{"compound": "(111) cubic YbSn₃ surface", "space_group": "Pm3̄m, cubic", "system": "t_film = 10.7 Å", "method": "BEEF-vdW", "E_vac − EF [eV]": 3.97}
{"compound": "(001) tetragonal Y₅InSe₄ surface", "space_group": "I4/m, tetragonal", "system": "t_film = 8.7 Å", "method": "r2SCAN+D3(BJ)-ATM", "N(E) within ~0.2 eV of EF [states/eV per atom]": 0.355}
{"compound": "(112̄0) rhombohedral BaSnO₃ surface", "space_group": "R3̄, rhombohedral", "system": "t_film = 8.5 Å", "method": "r2SCAN meta-GGA", "electron affinity (EA) [eV]": 2.75, "experiment": "BaSnO3 (Pm-3m): electron affinity 3.91 eV"}
{"compound": "tetragonal Y₂MnPt₃Si₄", "space_group": "P4̄m2, tetragonal", "system": "Mo_Mn defect, 1/4 substitution", "method": "r2SCAN+rVV10", "N(E) within ~0.4 eV of EF [states/eV per atom]": 0.363, "spin polarization near EF [%]": -0.91, "total spin moment per cell [μ_B]": 10.13, "highest spin magnetic moment among all atomic sites [μ_B]": 3.571}
{"compound": "(101̄0) hexagonal V₂WB₆ surface", "space_group": "P6/mmm, hexagonal", "system": "t_film = 18.1 Å", "method": "DFT-LDA", "E_vac − EF [eV]": 5.45}
{"compound": "tetragonal ScMnGe", "space_group": "I4/mmm, tetragonal", "method": "PET-OMat-S (machine-learned potential)", "Hill-averaged shear modulus GH [GPa]": 55.62, "Hill-averaged Young's modulus [GPa]": 139.3, "second-order elastic constant C11 [GPa]": 141.1, "second-order elastic constant C12 [GPa]": 85.53, "second-order elastic constant C13 [GPa]": 56.96, "second-order elastic constant C33 [GPa]": 162.9}
{"compound": "tetragonal Sc₂Ru₄GaAl", "space_group": "P4/mmm, tetragonal", "system": "Cd_Ga defect, 1/4 substitution", "method": "r2SCAN meta-GGA", "substitution energy [eV]": 1.93}
{"compound": "(101̄0) trigonal Ru₂RhAl₃ surface", "space_group": "P3̄m1, trigonal", "system": "t_film = 10.9 Å", "method": "HSE06 hybrid DFT", "N(E) within ~0.2 eV of EF [states/eV per atom]": 0.283}
{"compound": "monoclinic TaMo₄Si₃", "space_group": "C2/c, monoclinic", "system": "neutral V_Ta defect, supercell of 32 atoms", "method": "optB88-vdW", "N(E) within ~0.4 eV of EF [states/eV per atom]": 0.626}
{"compound": "K2YSbTe4", "space_group": "P2/m", "system": "neutral Sb-on-Y antisite, 32-atom cell", "method": "HSE06 hybrid DFT", "calculated widest band gap in the vicinity of the Fermi level [eV]": 1.711, "calculated HOMO-LUMO energy gap ΔEHL [eV]": 1.711}
{"compound": "L11 PtCu", "system": "Cr_Cu defect, 1/16 substitution", "method": "r2SCAN meta-GGA", "remark": "doubtful", "total spin moment per cell [μ_B]": 3.844}
{"compound": "(110) cubic Cs₂AgIrCl₆ surface", "space_group": "Fm3̄m, cubic", "system": "t_film = 14.2 Å", "method": "DFT (PBEsol)", "electron affinity (EA) [eV]": 5.19}
{"compound": "(100) tetragonal SrAgTeF surface", "space_group": "P4/nmm, tetragonal", "system": "t_film = 10.7 Å", "method": "DFT (PBEsol)", "electron affinity (EA) [eV]": 2.61}
{"compound": "monoclinic CaZrP₂O₈", "space_group": "C2/m, monoclinic", "method": "r2SCAN+rVV10", "calculated VBM–CBM gap [eV]": 4.30}
{"compound": "Y2PdAs2", "space_group": "P63mc", "system": "(11-20) surface, 8.5 Å film", "method": "DFT (PBEsol)", "remark": "doubtful: the gap is so narrow that the bands may be crossed or inverted", "calculated minimum direct energy gap [eV]": 0.210}
{"compound": "(110) cubic RuFeRhGa surface", "space_group": "F4̄3m, cubic", "system": "t_film = 4.2 Å", "method": "DFT (PBEsol)", "N(E) within ~0.2 eV of EF [states/eV per atom]": 1.227, "spin polarization near EF [%]": 18.05, "highest spin magnetic moment among all atomic sites [μ_B]": 2.842}